Task: estimate the HSE result for a Ga atom (bonded to 3 N at 1.93 to 1.96 Å; 1.9 Å from the defect's centre; 4.4 Å into the GaN from the interface) (the lower in binding energy of 2 such) at an N vacancy (charge +1; 3.4 Å into the GaN from the interface) in a stack of SiO$_{2}$ layer on the (1-100) surface of GaN (remark: one small model of the interface).
Answer: IAO partial charge on Ga in the ground state 0.65 e